DFT results

Crystal  Space group  Method  Remark  Energy of mixing from Al4Ti3O12 and Al4Zr3O12 in the R-3 structure [meV/atom]
rhombohedral Ti2ZrAl4O12  R-3  hybrid DFT (HSE06)  -  -31.80
rhombohedral TiZr2Al4O12  R-3  AM05  doubtful: it includes the strain energy of another functional's geometry  31.48